Calculations on a Hf atom occupying a Si lattice site neighboring H in an interstitial position in α-quartz silicon dioxide (charge 0, spin 1/2, about C1 symmetry, nucleus: O with 2 Si at 1.61 Å, 2.46 Å from the atom with the most spin) with HSE06 (remark: this charge is never the stable one) yield a ¹⁷O A-tensor eigenvalue of smallest magnitude of -13.2 MHz, an intermediate-magnitude principal value of the ¹⁷O hyperfine tensor of -13.2 MHz, a ¹⁷O A-tensor eigenvalue of largest magnitude of -21.7 MHz and a core contribution to the ¹⁷O Fermi contact term of 1.75 MHz.
With HSE06, we obtain for F on O's site next to interstitial N in monoclinic HfO2 (P21/c) (charge +1, spin 1/2, on the O site with 3 Hf at a mean 2.08 Å, about C1 symmetry, nucleus: O with 3 Hf at 2.04 to 2.14 Å, 2.5 Å from the atom with the most spin) (remark: this charge is never the stable one) a ¹⁷O A-tensor eigenvalue of smallest magnitude of -6.01 MHz, an intermediate-magnitude principal value of the ¹⁷O hyperfine tensor of -6.25 MHz, a ¹⁷O A-tensor eigenvalue of largest magnitude of -33.5 MHz and a core contribution to the ¹⁷O Fermi contact term of 7.42 MHz.
With HSE06, we obtain for Cu in an interstitial position in sapphire (aluminium oxide) (charge 0, spin 1/2, about C1 symmetry, nucleus: O with 4 Al at 1.87 to 2.00 Å, 1.89 Å from the atom with the most spin) (remark: this charge is never the stable one) a ¹⁷O A-tensor eigenvalue of smallest magnitude of -28.3 MHz, an intermediate-magnitude principal value of the ¹⁷O hyperfine tensor of -28.4 MHz, a ¹⁷O A-tensor eigenvalue of largest magnitude of -35.3 MHz and a core contribution to the ¹⁷O Fermi contact term of 1.08 MHz.